Calculated properties

With binary-encounter-Bethe (BEB) theory on Hartree-Fock orbitals with an ωB97M-V threshold, we obtain for gaseous Fe(PF3) (name: (trifluorophosphine)iron) (remark: not checked against measurements; Hartree-Fock's electronic state may differ from DFT's; a ground state's spin is unsure) a total electron-impact ionization cross section at the peak of 8.99 Å² and an electron energy at which the ionization cross section peaks of 94 eV.

With r²SCAN, we obtain for the Pt_N defect in tetragonal Ti2N in #136 (rich limits set by the pure elements or spontaneous vacancies, ignoring other compounds) (remark: not checked against measurements) a dissolution energy of Pt from bulk Pt (Ti-rich) of 2.25 eV and a dissolution energy of Pt from bulk Pt (N-rich) of 6.65 eV.